Compound, Space group, Method, Double refraction (ne − no)
CdCN2, I-42d, DFT-PBEsol, 0.414